Ti3NbC4 (#166); isotropic Eliashberg theory in r2SCAN; Tc (iso. Eliashberg, r2SCAN, incl. any SOC correction): 1.8 K
ZrNbSi (#139), spin-orbit: if heavy; isotropic Eliashberg theory in r2SCAN; Tc (iso. Eliashberg, r2SCAN, incl. any SOC correction): 0.0 K
Sc2RhAl (#225), spin-orbit: if heavy; isotropic Eliashberg theory in r2SCAN; Tc (iso. Eliashberg, r2SCAN, incl. any SOC correction): 0.1 K
Rh3Cu (#166), spin-orbit: if heavy; isotropic Eliashberg theory in r2SCAN; Tc (iso. Eliashberg, r2SCAN, incl. any SOC correction): 0.5 K
YNi4In6 (#187), spin-orbit: if heavy; isotropic Eliashberg theory in r2SCAN; Tc (iso. Eliashberg, r2SCAN, incl. any SOC correction): 0.2 K
Sc8As4Se3 (C2/m); isotropic Eliashberg theory in r2SCAN; Tc (iso. Eliashberg, r2SCAN, incl. any SOC correction): 0.0 K
Ba2CaRh (#12), spin-orbit: if heavy; isotropic Eliashberg theory in r2SCAN; Tc (iso. Eliashberg, r2SCAN, incl. any SOC correction): 0.0 K
Sc5SeS4 (#166); isotropic Eliashberg theory in r2SCAN; Tc (iso. Eliashberg, r2SCAN, incl. any SOC correction): 7.9 K
Tc2Si (#62), spin-orbit: if heavy; isotropic Eliashberg theory in r2SCAN; Tc (iso. Eliashberg, r2SCAN, incl. any SOC correction): 7.2 K
Ti3Ru (#71); isotropic Eliashberg theory in r2SCAN; Tc (iso. Eliashberg, r2SCAN, incl. any SOC correction): 6.1 K
Sc2BeSi3 (Fmmm); isotropic Eliashberg theory in r2SCAN; Tc (iso. Eliashberg, r2SCAN, incl. any SOC correction): 0.0 K
PrTiN2 (#59); isotropic Eliashberg theory in r2SCAN; Tc (iso. Eliashberg, r2SCAN, incl. any SOC correction): 12.0 K
Sc3GaN2 (#194); isotropic Eliashberg theory in r2SCAN; Tc (iso. Eliashberg, r2SCAN, incl. any SOC correction): 5.4 K
Nb8Ru (I4/mmm); isotropic Eliashberg theory in r2SCAN; Tc (iso. Eliashberg, r2SCAN, incl. any SOC correction): 5.0 K
Zr3AlO (#63); isotropic Eliashberg theory in r2SCAN; Tc (iso. Eliashberg, r2SCAN, incl. any SOC correction): 0.5 K
B2 ruthenium monosilicide; isotropic Eliashberg theory in r2SCAN; Tc (iso. Eliashberg, r2SCAN, incl. any SOC correction): 0.0 K
SrAg (Cmcm), spin-orbit: if heavy; isotropic Eliashberg theory in r2SCAN; Tc (iso. Eliashberg, r2SCAN, incl. any SOC correction): 0.0 K
Sc3Mg2Zr (#123); isotropic Eliashberg theory in r2SCAN; Tc (iso. Eliashberg, r2SCAN, incl. any SOC correction): 0.4 K
Zr3InC2 (P63/mmc); isotropic Eliashberg theory in r2SCAN; Tc (iso. Eliashberg, r2SCAN, incl. any SOC correction): 0.0 K
Zr3Ru (#123); isotropic Eliashberg theory in r2SCAN; Tc (iso. Eliashberg, r2SCAN, incl. any SOC correction): 2.6 K
Zr4C3O (#65); isotropic Eliashberg theory in r2SCAN; Tc (iso. Eliashberg, r2SCAN, incl. any SOC correction): 0.6 K
Y3Bi2Se (C2/m), spin-orbit: if heavy; Eliashberg theory (on r2SCAN's linear response, with PBEsol's spin-orbit correction); Tc (iso. Eliashberg, r2SCAN, incl. any SOC correction): 0.0 K; anisotropic Migdal–Eliashberg critical temperature Tc (r²SCAN, SOC-corrected where applicable): 0.0 K; r2SCAN electron-phonon coupling constant λ including any spin-orbit correction: 0.30; logarithmic average phonon frequency ω_log in r2SCAN, including any spin-orbit correction: 13.1 meV; linear specific heat coefficient γel (r2SCAN, incl. any SOC correction): 6.21 mJ/(mol K²); λ⟨ω²⟩: 63.5 meV²
Sc2Ni2Cd3 (#65); isotropic Eliashberg theory in r2SCAN; Tc (iso. Eliashberg, r2SCAN, incl. any SOC correction): 0.0 K
LiCa3Ni (#11); isotropic Eliashberg theory in r2SCAN; Tc (iso. Eliashberg, r2SCAN, incl. any SOC correction): 0.0 K